Calculations on KNaSmTaO5 [P4/nmm] (at 300 K) with DFT-r2SCAN yield a cubic-to-harmonic force ratio in percent at classical thermal displacements of 16, a four-phonon share of heat-carrying phonon scattering in per cent of 12 and a coherences' conductivity κ$_{C}$ as a percentage of total lattice thermal conductivity of 13.
With DFT-r2SCAN, we obtain for monoclinic potassium vanadium selenide (KV$_{5}$Se$_{8}$) [Cm] (300 K) a cubic-to-harmonic force ratio in percent at classical thermal displacements of 19, a four-phonon share of heat-carrying phonon scattering in per cent of 11 and a coherences' conductivity κ$_{C}$ as a percentage of total lattice thermal conductivity of 10.
With r²SCAN+rVV10, we obtain for rhombohedral potassium zinc phosphide (K$_{4}$ZnP$_{2}$) [R$\bar{3}$m] (300 K) a cubic-to-harmonic force ratio in percent at classical thermal displacements of 25, a four-phonon share of heat-carrying phonon scattering in per cent of 10 and a coherences' conductivity κ$_{C}$ as a percentage of total lattice thermal conductivity of 9.
Calculations on monoclinic copper zinc fluoride (Cu$_{2}$ZnF$_{8}$) [P2$_{1}$/c] (300 K) with DFT-r2SCAN yield a cubic-to-harmonic force ratio in percent at classical thermal displacements of 20, a four-phonon share of heat-carrying phonon scattering in per cent of 21 and a coherences' conductivity κ$_{C}$ as a percentage of total lattice thermal conductivity of 21.
Calculations on tetragonal BeCdGe$_{2}$As$_{4}$ [I$\bar{4}$] (300 K) with DFT-r2SCAN yield a cubic-to-harmonic force ratio in percent at classical thermal displacements of 16, a four-phonon share of heat-carrying phonon scattering in per cent of 10 and a coherences' conductivity κ$_{C}$ as a percentage of total lattice thermal conductivity of 0.00.
With r²SCAN+rVV10, we obtain for matlockite-type BaBrF [P4/nmm] (600 K) a cubic-to-harmonic force ratio in percent at classical thermal displacements of 28, a four-phonon share of heat-carrying phonon scattering in per cent of 21 and a coherences' conductivity κ$_{C}$ as a percentage of total lattice thermal conductivity of 10.
With DFT-r2SCAN, we obtain for orthorhombic KSi$_{2}$N$_{3}$ [Cmc2$_{1}$] (300 K) a cubic-to-harmonic force ratio in percent at classical thermal displacements of 12, a four-phonon share of heat-carrying phonon scattering in per cent of 3 and a coherences' conductivity κ$_{C}$ as a percentage of total lattice thermal conductivity of 1.
With DFT-r2SCAN, we obtain for La$_{3}$Al$_{5}$O$_{12}$ garnet (600 K) a cubic-to-harmonic force ratio in percent at classical thermal displacements of 19, a four-phonon share of heat-carrying phonon scattering in per cent of 6 and a coherences' conductivity κ$_{C}$ as a percentage of total lattice thermal conductivity of 28.
With r²SCAN+U, we obtain for rhombohedral MgMn$_{2}$(BO$_{3}$)$_{2}$ [R$\bar{3}$] (300 K) a cubic-to-harmonic force ratio in percent at classical thermal displacements of 14, a four-phonon share of heat-carrying phonon scattering in per cent of 14 and a coherences' conductivity κ$_{C}$ as a percentage of total lattice thermal conductivity of 10.
With DFT-r2SCAN, we obtain for orthorhombic As$_{2}$O$_{5}$ (600 K) a cubic-to-harmonic force ratio in percent at classical thermal displacements of 18, a four-phonon share of heat-carrying phonon scattering in per cent of 27 and a coherences' conductivity κ$_{C}$ as a percentage of total lattice thermal conductivity of 28.
With r²SCAN+U+rVV10, we obtain for trigonal nickel manganese oxide (NiMn$_{2}$O$_{8}$) [P$\bar{3}$] (300 K) a cubic-to-harmonic force ratio in percent at classical thermal displacements of 15, a four-phonon share of heat-carrying phonon scattering in per cent of 20 and a coherences' conductivity κ$_{C}$ as a percentage of total lattice thermal conductivity of 8.
With r²SCAN+rVV10, we obtain for HgBeTe2 [I-42d, #122] (for T = 300 K) a cubic-to-harmonic force ratio in percent at classical thermal displacements of 22, a four-phonon share of heat-carrying phonon scattering in per cent of 25 and a coherences' conductivity κ$_{C}$ as a percentage of total lattice thermal conductivity of 5.
Calculations on Ba3CoNb2O9 [P-3m1] (at 300 K) with r²SCAN+U yield a cubic-to-harmonic force ratio in percent at classical thermal displacements of 15, a four-phonon share of heat-carrying phonon scattering in per cent of 6 and a coherences' conductivity κ$_{C}$ as a percentage of total lattice thermal conductivity of 11.
Calculations on rhombohedral NdZnPO [R$\bar{3}$m] (600 K) with DFT-r2SCAN yield a cubic-to-harmonic force ratio in percent at classical thermal displacements of 26, a four-phonon share of heat-carrying phonon scattering in per cent of 12 and a coherences' conductivity κ$_{C}$ as a percentage of total lattice thermal conductivity of 5.
With r²SCAN+rVV10, we obtain for orthorhombic barium manganese selenide (Ba$_{2}$MnSe$_{3}$) [Pnma] (300 K) a cubic-to-harmonic force ratio in percent at classical thermal displacements of 21, a four-phonon share of heat-carrying phonon scattering in per cent of 7 and a coherences' conductivity κ$_{C}$ as a percentage of total lattice thermal conductivity of 7.
Calculations on fergusonite YNbO$_{4}$ [C2/c] (600 K) with DFT-r2SCAN yield a cubic-to-harmonic force ratio in percent at classical thermal displacements of 20, a four-phonon share of heat-carrying phonon scattering in per cent of 15 and a coherences' conductivity κ$_{C}$ as a percentage of total lattice thermal conductivity of 25.
With DFT-r2SCAN, we obtain for monoclinic Sr$_{3}$P$_{3}$N$_{7}$ [P2/c] (600 K) a cubic-to-harmonic force ratio in percent at classical thermal displacements of 18, a four-phonon share of heat-carrying phonon scattering in per cent of 13 and a coherences' conductivity κ$_{C}$ as a percentage of total lattice thermal conductivity of 17.
Calculations on monoclinic iridium sulfide (IrS$_{4}$) [P2$_{1}$/c] (300 K) with r²SCAN+rVV10 yield a cubic-to-harmonic force ratio in percent at classical thermal displacements of 15, a four-phonon share of heat-carrying phonon scattering in per cent of 3 and a coherences' conductivity κ$_{C}$ as a percentage of total lattice thermal conductivity of 1.
With r²SCAN+rVV10, we obtain for TmAgTe2 [P-421m] (at 300 K) a cubic-to-harmonic force ratio in percent at classical thermal displacements of 23, a four-phonon share of heat-carrying phonon scattering in per cent of 13 and a coherences' conductivity κ$_{C}$ as a percentage of total lattice thermal conductivity of 12.
With DFT-r2SCAN, we obtain for orthorhombic samarium zirconium sulfide (Sm$_{2}$ZrS$_{5}$) [Pnma] (600 K) a cubic-to-harmonic force ratio in percent at classical thermal displacements of 22, a four-phonon share of heat-carrying phonon scattering in per cent of 6 and a coherences' conductivity κ$_{C}$ as a percentage of total lattice thermal conductivity of 21.
Calculations on α-ZnCl$_{2}$ (300 K) with r²SCAN+rVV10 yield a cubic-to-harmonic force ratio in percent at classical thermal displacements of 24, a four-phonon share of heat-carrying phonon scattering in per cent of 21 and a coherences' conductivity κ$_{C}$ as a percentage of total lattice thermal conductivity of 9.
With DFT-r2SCAN, we obtain for AuOCl [R-3] (at 600 K) a cubic-to-harmonic force ratio in percent at classical thermal displacements of 22, a four-phonon share of heat-carrying phonon scattering in per cent of 19 and a coherences' conductivity κ$_{C}$ as a percentage of total lattice thermal conductivity of 12.
With DFT-r2SCAN, we obtain for ScZr3F15 [R-3c] (at 300 K) a cubic-to-harmonic force ratio in percent at classical thermal displacements of 16, a four-phonon share of heat-carrying phonon scattering in per cent of 15 and a coherences' conductivity κ$_{C}$ as a percentage of total lattice thermal conductivity of 29.
Calculations on cubic lithium scandium palladium germanide (LiScPdGe) [F$\bar{4}$3m] (600 K) with DFT-r2SCAN yield a cubic-to-harmonic force ratio in percent at classical thermal displacements of 22, a four-phonon share of heat-carrying phonon scattering in per cent of 12 and a coherences' conductivity κ$_{C}$ as a percentage of total lattice thermal conductivity of 5.
With DFT-r2SCAN, we obtain for rhombohedral calcium uranium oxide (CaUO$_{4}$) [R$\bar{3}$m] (600 K) a cubic-to-harmonic force ratio in percent at classical thermal displacements of 18, a four-phonon share of heat-carrying phonon scattering in per cent of 8 and a coherences' conductivity κ$_{C}$ as a percentage of total lattice thermal conductivity of 11.
Calculations on CdCo2F6 [P-31m] (at 300 K) with r²SCAN+U yield a cubic-to-harmonic force ratio in percent at classical thermal displacements of 23, a four-phonon share of heat-carrying phonon scattering in per cent of 9 and a coherences' conductivity κ$_{C}$ as a percentage of total lattice thermal conductivity of 6.
Calculations on monoclinic Ca$_{2}$ZnSbAs [P2$_{1}$/m] (300 K) with r²SCAN+rVV10 yield a cubic-to-harmonic force ratio in percent at classical thermal displacements of 21, a four-phonon share of heat-carrying phonon scattering in per cent of 8 and a coherences' conductivity κ$_{C}$ as a percentage of total lattice thermal conductivity of 6.
Calculations on kiddcreekite (Cu$_{6}$SnWS$_{8}$) (600 K) with DFT-r2SCAN yield a cubic-to-harmonic force ratio in percent at classical thermal displacements of 28, a four-phonon share of heat-carrying phonon scattering in per cent of 24 and a coherences' conductivity κ$_{C}$ as a percentage of total lattice thermal conductivity of 7.
Calculations on trigonal GaGeO$_{3}$ [P$\bar{3}$1m] (300 K) with DFT-r2SCAN yield a cubic-to-harmonic force ratio in percent at classical thermal displacements of 14, a four-phonon share of heat-carrying phonon scattering in per cent of 3 and a coherences' conductivity κ$_{C}$ as a percentage of total lattice thermal conductivity of 2.
Calculations on tetragonal spinel MgMn$_{2}$O$_{4}$ (600 K) with r²SCAN+U yield a cubic-to-harmonic force ratio in percent at classical thermal displacements of 22, a four-phonon share of heat-carrying phonon scattering in per cent of 9 and a coherences' conductivity κ$_{C}$ as a percentage of total lattice thermal conductivity of 8.
With DFT-r2SCAN, we obtain for hexagonal zinc tin oxide (Zn$_{2}$Sn$_{3}$O$_{8}$) [P6$_{3}$mc] (600 K) a cubic-to-harmonic force ratio in percent at classical thermal displacements of 21, a four-phonon share of heat-carrying phonon scattering in per cent of 14 and a coherences' conductivity κ$_{C}$ as a percentage of total lattice thermal conductivity of 16.
Calculations on triclinic ZnIn$_{2}$Te$_{2}$Se$_{2}$ [P1] (300 K) with r²SCAN+rVV10 yield a cubic-to-harmonic force ratio in percent at classical thermal displacements of 20, a four-phonon share of heat-carrying phonon scattering in per cent of 9 and a coherences' conductivity κ$_{C}$ as a percentage of total lattice thermal conductivity of 1.